Calculated properties

Q: What does optB88-vdW give for AlInS2Se (Cc, #9)?
A: The energy of mixing from In2S2Se and Al2S2Se in the I41md structure is -5.417 meV/atom.